Simulation summary

With GGA-PBEsol, we obtain for Ni2Au (space group Immm, #71) a density of electronic states g(E) within roughly 0.2 eV on either side of the Fermi level of 1.626 states/eV per atom, an avg. Fermi velocity vF of 2.218 10⁵ m/s, a spin polarization near the Fermi level of -74.15 %, a maximum spin magnetic moment on a single atom of 0.475 μB, a direction-averaged ωp of 5.588 eV and a direction-averaged ρλ of 6.118 10⁻¹⁶ Ω m².